{"formula": "Hf3NiAl2N", "sg": "Fd-3m", "xc": "DFT-r2SCAN", "remark": "metallic, and in good metals electrons carry most of the heat", "B/G ratio": 1.37, "speed of sound (longitudinal) [km s⁻¹]": 5.73, "S-wave velocity V_S [km s⁻¹]": 3.48, "mean sound velocity v_m [km s⁻¹]": 3.85, "characteristic Debye temperature Θ [K]": 465, "glass limit of κ_lat [W/(m K)]": 1.2}
{"formula": "Ti3Co2Sn3", "sg": "P-62m", "xc": "DFT-r2SCAN", "N(E_F) including spin-orbit coupling [per eV per atom]": 0.65}
{"formula": "YScInAl", "sg": "F-43m", "xc": "DFT-r2SCAN", "real part ε_1 of the complex permittivity for 633 nm light": -0.94, "imaginary permittivity ε″ at 633 nm": 26}
{"formula": "MgZrZnAl", "sg": "Pmmm", "xc": "DFT-r2SCAN", "free-carrier plasma energy without interband screening [eV]": 4.61, "minimum unscreened plasma energy over polarizations [eV]": 3.97, "energy of the lowest-lying plasmon [eV]": 14.82, "percentage of solar radiation absorbed by an opaque slab [%]": 47, "daylight transmittance of a 10 nm film [%]": 26, "width of the hyperbolic region [eV]": 0.00}